Q: What does r2SCAN (VASP) give for Sb_P at the ISF on the (111) plane in AlP in F-43m (charge state 0)?
A: The QTAIM charge of Sb in the site adjacent to the fault plane is -1.8 e, the closest antimony–aluminum contact at the position nearest the plane of the fault is 2.579 angstrom, the Sb off-site displacement (site nearest the fault plane) is 0.01 angstrom, the Bader charge on Sb in the bulk-like region far from the fault is -1.8 e, the shortest nearest-neighbour distance d(Sb–Al) at a site remote from the fault is 2.574 angstrom and the distance of the Sb atom from its ideal site in the bulk-like region far from the fault is 0.00 angstrom.

Task: estimate the DD-PBE0 on HSE06 geometries result for As(O) in m-HfO2 (charge +2, spin 1/2, on the O site with 3 Hf at a mean 2.08 Å, about C1 symmetry, nucleus: O with 3 Hf at 2.03 to 2.14 Å, 2.67 Å from the atom with the most spin) (remark: this charge is never the stable one).
Answer: a_iso(¹⁷O) -14.6 MHz, anisotropic part b of the ¹⁷O hyperfine interaction (A∥ = a_iso + 2b) -6.40 MHz, electric quadrupole interaction constant eQV_zz/h of O-17 -0.84 MHz and ∫(ρ↑ − ρ↓) dV over the atom's Voronoi cell 0.041 electrons